Rh4SnZn3 in R-3m was studied in r²SCAN, where its magnetic moment equals 0.00 μB per atom.
Within r2SCAN+rVV10, MnTaTe2 in P3m1 (remark: the magnetic order is undecided) is found to have a magnetic moment of 0.49 μB per atom.
Co5Cu3Be6 in P4/mmm was studied in r²SCAN (remark: the magnetic order is undecided), where its magnetic moment equals 0.00 μB per atom.
Within r2SCAN+U, BiCu3F11Fr2 in Cm (remark: the magnetic order is undecided) is found to have a magnetic moment of 0.06 μB per atom.
NaAg3RuO5 in C2/m was studied in r²SCAN, where its magnetic moment equals 0.00 μB per atom.
Within r2SCAN+U, Fe4NiO16W3 in C2 (remark: the magnetic order is undecided) is found to have a magnetic moment of 0.33 μB per atom.
Within r²SCAN, B6Mn23 in Fm-3m (remark: the magnetic order is undecided) is found to have a magnetic moment of 0.23 μB per atom.
Within r2SCAN+rVV10, Fe12Li11MgS12Se12 in C2 is found to have a magnetic moment of 0.01 μB per atom.
GaLa2P in Cmcm was studied in r²SCAN, where its magnetic moment equals 0.00 μB per atom.
Ca3GaLaSb4 in P-1 was studied in r²SCAN, where its magnetic moment equals 0.00 μB per atom.
Within r2SCAN+rVV10, Co2Ge2MoTi in P-42c is found to have a magnetic moment of 0.00 μB per atom.
Within r2SCAN+rVV10, BaBi2OY2 in P4/mmm is found to have a magnetic moment of 0.00 μB per atom.
ZrSnS4 in P-3m1 was studied in r2SCAN+rVV10, where its magnetic moment equals 0.00 μB per atom.
CoWO3(SeO4) in Pbcm was studied in r2SCAN+U+rVV10, where its magnetic moment equals 0.00 μB per atom.
In2SbSe5 in Cmmm was studied in r2SCAN+rVV10, where its magnetic moment equals 0.00 μB per atom.
DyNiO4Pt in C2 was studied in r2SCAN+U (remark: 4f moments left out), where its magnetic moment equals 0.00 μB per atom.
Be2H6Mg in C2/c was studied in r2SCANh, where its magnetic moment equals 0.00 μB per atom.
Cd4Nb2O9 in P-3c1 was studied in r²SCAN, where its magnetic moment equals 0.00 μB per atom.
Within r²SCAN, AsCoMn in P4/nmm is found to have a magnetic moment of 0.00 μB per atom.
CdNiO2 in Fd-3m was studied in r2SCAN+U, where its magnetic moment equals 0.00 μB per atom.
Ga3Se4 in P-3m1 was studied in r2SCAN+rVV10, where its magnetic moment equals 0.00 μB per atom.
Within PBEsol, BeMn6Nb4Ni in P-3m1 is found to have a magnetic moment of 0.00 μB per atom.
Ta2NbC3 in Immm was studied in r²SCAN, where its magnetic moment equals 0.00 μB per atom.
Within r²SCAN, CoNb2P in P21/m is found to have a magnetic moment of 0.16 μB per atom.